| formula | space group | method | result |
|---|---|---|---|
| As2Kr | P63/mmc | hybrid DFT (HSE06) | theoretical band gap 2.31 eV |
| monoclinic rubidium hafnium selenide Rb₂HfSe₃ | C2/c, monoclinic | r2SCAN+rVV10 | shear modulus 9.8 GPa; Young's modulus 25.9 GPa |